r2SCAN with HSE06 band edges gives a Li_Zn center in silver zinc phosphate in P2₁/c, #14 (remark: further charges may be stable) a no-phonon line energy for electron trapping by the defect in charge state 0 of 2.20 eV, a Franck–Condon relaxation energy on electron trapping by the 0 charge state of 1.01 eV, a mean energy of the phonons coupled to electron capture by a center of charge 0 of 70 meV, a configuration-coordinate crossing-point barrier for electron capture by the 0 charge state of 0.35 eV, an emission maximum assuming radiative electron capture by a center of charge 0 of 1.18 eV and an emission bandwidth at 300 K for electron capture by a center of charge 0 of 0.67 eV.